crystal & space group & functional & remark & result \\
\hline
Zn2AsI & I-42d & HSE & with a line 93% as strong at 67 cm⁻¹ & ω of the strongest Raman line (ω > 50 cm⁻¹, HSE06) 137 cm⁻¹ \\
RbLiO & #62 & HSE & - & ω of the strongest Raman line (ω > 50 cm⁻¹, HSE06) 522.4 cm⁻¹; dS/dΩ of the strongest Raman line with ω > 50 cm⁻¹ (HSE06) 22.8 10⁻⁹ per cm and steradian; total Raman scattering efficiency above 50 cm⁻¹ (HSE06, LO modes excluded) 72.7 10⁻⁹ per cm and steradian; area of the most intense Raman band as a percentage of the total spectral area (HSE06) 31 %; highest zone-centre vibrational wavenumber from HSE06, excluding the LO shift 678 cm⁻¹ \\
GaGeO3 & P-31m & HSE & - & ω of the strongest Raman line (ω > 50 cm⁻¹, HSE06) 468 cm⁻¹; dS/dΩ of the strongest Raman line with ω > 50 cm⁻¹ (HSE06) 86.6 10⁻⁹ per cm and steradian; total Raman scattering efficiency above 50 cm⁻¹ (HSE06, LO modes excluded) 278.0 10⁻⁹ per cm and steradian; area of the most intense Raman band as a percentage of the total spectral area (HSE06) 31 %; highest zone-centre vibrational wavenumber from HSE06, excluding the LO shift 811 cm⁻¹ \\